Calculated properties

Task: estimate the r2SCAN+rVV10 result for InGa3Se6 [Cmc21].
Answer: magnetic moment 0.00 μB per atom

Q: What does r2SCAN meta-GGA give for YCuO2 [P4/mmm, tetragonal]?
A: The magnetic moment is 0.00 μB per atom.

Task: estimate the r2SCAN+rVV10 result for Si3P4 [P-3m1, trigonal].
Answer: magnetic moment 0.00 μB per atom

Q: What does r2SCAN+rVV10 give for chalcopyrite MgSiN2 [I-42d, tetragonal]?
A: The magnetic moment is 0.00 μB per atom.

Task: estimate the r2SCAN meta-GGA result for Zr6Si [Fmmm, orthorhombic].
Answer: magnetic moment 0.00 μB per atom

Task: estimate the LAK result for Sr4SiP4 [P-43n].
Answer: magnetic moment 0.00 μB per atom

Q: What does r2SCAN+rVV10 give for Cr2SnSe5 [P2_1/m, monoclinic] (remark: the magnetic order is undecided)?
A: The magnetic moment is 0.75 μB per atom.

Task: estimate the r2SCAN+U+rVV10 result for TiSnO2 [P2_1, monoclinic].
Answer: magnetic moment 0.00 μB per atom

Q: What does r2SCAN+rVV10 give for TiTeF8 [I-42m, tetragonal]?
A: The magnetic moment is 0.00 μB per atom.

Q: What does r2SCAN+rVV10 give for NiAuSn2Bi4 [P3, trigonal]?
A: The magnetic moment is 0.00 μB per atom.

Task: estimate the r2SCAN+rVV10 result for In3AsS6 [R-3, rhombohedral].
Answer: magnetic moment 0.00 μB per atom

Task: estimate the r2SCAN+rVV10 result for TaPd2Se4 [Pnnm, orthorhombic].
Answer: magnetic moment 0.00 μB per atom

Q: What does r2SCAN meta-GGA give for Sc3HfH8 [Pm-3m, cubic]?
A: The magnetic moment is 0.00 μB per atom.

Q: What does r2SCAN meta-GGA give for Y4GeN3 [P6_3/mmc, hexagonal]?
A: The magnetic moment is 0.00 μB per atom.

Task: estimate the DFT (PBEsol) result for Co3Ni4B3 [P6_3mc, hexagonal].
Answer: magnetic moment 0.31 μB per atom

Task: estimate the r2SCAN+rVV10 result for TaNF2 [Pbca, orthorhombic].
Answer: magnetic moment 0.00 μB per atom

Task: estimate the HSEsol result for BaAgInP2 [I-4m2].
Answer: magnetic moment 0.00 μB per atom

Q: What does r2SCAN+U give for BaNi2TiO6 [C2/m, monoclinic] (remark: the magnetic order is undecided)?
A: The magnetic moment is 0.20 μB per atom.

Task: estimate the r2SCAN meta-GGA result for NbO2F [P4mm].
Answer: magnetic moment 0.00 μB per atom

Task: estimate the r2SCAN meta-GGA result for BeH2 [Pnma].
Answer: magnetic moment 0.00 μB per atom

Q: What does r2SCAN+U give for Ca3CuOsO6 [R-3c]?
A: The magnetic moment is 0.00 μB per atom.

Q: What does r2SCAN meta-GGA give for Ti2TcAl [Fm-3m, cubic]?
A: The magnetic moment is 0.00 μB per atom.

Task: estimate the r2SCAN meta-GGA result for Ba2MoTcO6 [I4/mmm, tetragonal] (remark: the magnetic order is undecided).
Answer: magnetic moment 0.10 μB per atom

Q: What does r2SCAN meta-GGA give for Cu3ZnO4 [P42/mmc]?
A: The magnetic moment is 0.00 μB per atom.

Q: What does r2SCAN meta-GGA give for BaMoAgP3 [Pm, monoclinic]?
A: The magnetic moment is 0.00 μB per atom.

Q: What does r2SCAN meta-GGA give for SiP2N4S [P-1, triclinic]?
A: The magnetic moment is 0.00 μB per atom.

Q: What does HSE06 hybrid DFT give for Ba(VO)2F8·H2O [Fdd2]?
A: The magnetic moment is 0.00 μB per atom.

Task: estimate the r2SCAN+rVV10 result for FeScSe3 [I4_1/amd, tetragonal].
Answer: magnetic moment 0.00 μB per atom

Task: estimate the r2SCAN meta-GGA result for Ta2Mn2Fe2Si5 [Ibam].
Answer: magnetic moment 0.00 μB per atom

Task: estimate the r2SCAN meta-GGA result for Fe4AlGeSi3 [P4mm, tetragonal].
Answer: magnetic moment 0.00 μB per atom

Task: estimate the r2SCAN meta-GGA result for Ba8Ca4Ru4Sb13 [P-1, triclinic].
Answer: magnetic moment 0.00 μB per atom

Task: estimate the r2SCAN meta-GGA result for Zn2GeO3 [C2/c, monoclinic].
Answer: magnetic moment 0.00 μB per atom